The Pd_Pt defect in platinum silicide Pt2Si3 (space group P6_3/mmc, no. 194) (1 in 12) was studied in DFT (PBE), where its lattice constant a equals 3.936 Å, its lattice constant c equals 12.11 Å, its mean distance from the doped site to its 8 nearest neighbours equals 2.558 Å and its change in volume per atom equals -0.079 %.
Within DFT (PBE), the (010) surface of tungsten zirconium silicide WZrSi2 (space group Pmc2_1, no. 26) (20.0 Å film) is found to have a surface energy of 1.93 J/m2.
The neutral Ga_Au defect in ordered AuAl1.25Ga0.75 (space group P-43m, no. 215) (24-atom cell) was studied in DFT (PBE), where its density of states within about 0.4 eV of the Fermi level equals 0.299 states/eV per atom.
Within DFT (PBE), Pt3PdBi3Sb5 (space group P1) is found to have a computed band gap of 0.00 eV.
The (11-20) surface of CoFe (space group P-6m2) (8.7 Å film) was studied in DFT (r2SCAN), where its density of states within about 0.2 eV of the Fermi level equals 0.534 states/eV per atom and its largest spin moment on one atom equals 3.147 μB.
Within MACE-MPA-0 (machine-learned potential), ZrTiMoN3 (space group Pm) is found to have a formation energy of -1.24 eV/atom.
As measured, Au (Fm-3m) has a mean surface energy of 1.39 J/m² (polycrystal). Within PBE+D3(BJ), a (311)-oriented face-centered cubic Au surface (11.1 Å film) (remark: doubtful: it includes the strain energy of another functional's geometry) is found to have a surface energy of 1.60 J/m2.
Within DFT (PBEsol), a (110)-oriented intermetallic RhPd surface (space group P4/mmm, no. 123) (11.5 Å film) is found to have a surface energy of 2.31 J/m2.
Within DFT (PBEsol), MnNiTe2 (space group R-3m) is found to have a lattice constant a of 3.799 Å, a lattice constant c of 18.97 Å, a density of 7.746 g/cm³, a mean distance to the nearest neighbour of 2.672 Å and a shortest distance between two atoms of 2.638 Å.
Within PET-OMat-S (machine-learned potential), In4NPAs2 (space group Cm, no. 8) is found to have a formation energy of -0.07 eV/atom.
A freestanding sheet of SnGeTeSe was studied in hybrid DFT (HSE06) (remark: doubtful: it includes the strain energy of another functional's geometry), where its energy of mixing from SnGeSe2 and SnGeTe2 as such sheets equals 6.474 meV/atom.
Within PET-MAD-S 1.6+D3(BJ) (machine-learned potential), the Bi_Hf defect in hafnium zirconium selenide HfZr2Se6 (space group P-1, no. 2) (1 in 4) is found to have a substitution energy of 4.16 eV.
Within SevenNet-l3i5 (machine-learned potential), the Pd_Rh defect in intermetallic RhPt2 (space group P-3m1, no. 164) (under +1.5% of biaxial strain in the (0001) plane ({111} on the underlying cubic axes), 1 in 9) is found to have a substitution energy of 0.00 eV.
A neutral Bi-on-Te antisite (next to 3 Ge) in a sheet of GeBi2Te4 (under +1% of biaxial strain in its plane, 28-atom cell) was studied in DFT (r2SCAN) (remark: doubtful), where its net spin moment of the cell equals 0.333 μB and its largest spin moment on one atom equals 0.041 μB.
Within DFT (PBE), a (001)-oriented NiCoGeSi surface (space group P2_1/m, no. 11) (17.8 Å film) is found to have a work function of 4.43 eV.
As measured, unstrained ZnTe (hexagonal high-temperature form, P63mc) has a = 4.31, c = 7.09 Å (high-temperature form, above 430 C). wurtzite ZnTe (under +1% of biaxial strain in the (0001) plane) was studied in DFT (PBE), where its lattice constant a equals 4.403 Å and its lattice constant c equals 7.140 Å.
Within DFT (PBEsol), the (10-10) surface of PdTe2 (space group P-3m1) (7.0 Å film) is found to have a density of states within about 0.2 eV of the Fermi level of 0.268 states/eV per atom.
a (110)-oriented intermetallic RuCoAl2 surface (space group P4/mmm, no. 123) (10.3 Å film) was studied in DFT (PBE), where its density of states within about 0.2 eV of the Fermi level equals 0.791 states/eV per atom.
Within WC, a (11-20)-oriented CdGeN2 surface (space group P3m1, no. 156) (8.2 Å film) (remark: doubtful: it includes the strain energy of another functional's geometry) is found to have a surface energy of 0.77 J/m2.
The Si_P defect (site 5 of 5) in B6P5As (space group Cm, no. 8) (6.67% Si) was studied in WC, where its computed widest gap near the Fermi level equals 0.963 eV and its computed gap between filled and empty levels equals 0.000 eV.
intermetallic Co2Cu (space group C2/m, no. 12) was studied in RPBE, where its computed band gap equals 0.00 eV.
Within DFT (r2SCAN), a (001) film of MgMnGe (about 13 Å thick, with Cd for the outermost Mg) (remark: doubtful) is found to have a work function of 4.07 eV.
the cesium gold zirconium nitride CsAuZrN2 (space group P-4m2, no. 115) was studied in DFT (PBE), where its computed band gap equals 0.00 eV.
The (110) surface of cadmium selenide CdSe (space group Fm-3m, no. 225) (12.0 Å film) was studied in DFT (PBEsol), where its surface energy equals 0.55 J/m2.
A sheet of TiSSe (space group P63mc) (2 layers) was studied in PBE+D3(BJ) (remark: doubtful), where its ionization energy equals 6.02 eV.
The Zn_Ag defect in L12 Pt3Ag (space group Pm-3m, no. 221) (1 in 8) was studied in DFT (PBE), where its density of states within about 0.4 eV of the Fermi level equals 0.875 states/eV per atom.
Within DFT (r2SCAN), a (010)-oriented intermetallic NbW3 surface (space group Cmmm, no. 65) (9.0 Å film) is found to have a mean distance to the nearest neighbour of 2.714 Å, a distance between the film's outermost nuclei of 6.889 Å and a shortest distance between two atoms of 2.681 Å.
Within DFT (PBE), the neutral V_Al defect (site 2 of 3) in indium aluminum antimonide InAl5Sb6 (space group C222, no. 21) (24-atom cell) (remark: doubtful) is found to have a net spin moment of the cell of 0.235 μB and a largest spin moment on one atom of 0.018 μB.
The neutral Sc_i defect in scandium indium aluminum nitride ScIn2Al3N6 (space group P3m1, no. 156) (36-atom cell) was studied in DFT (PBEsol), where its computed gap between filled and empty levels equals 0.000 eV.
the magnesium cadmium zinc oxide MgCdZnO3 (space group P3m1, no. 156) was studied in vdW-DF-C09, where its computed band gap equals 0.54 eV.
The neutral V_O defect (next to 1 Nb and 2 Ti) in titanium niobium oxide TiNbO4 (space group P-42_1m, no. 113) (24-atom cell) was studied in DFT (LDA), where its mean outward shift of the defect site's first shell of neighbours equals 0.060 Å and its largest shift of a host atom equals 0.250 Å.
Within DFT (r2SCAN), a freestanding sheet of scandium iron chloride ScFeCl6 is found to have a net magnetic moment of 0.62 μB/atom.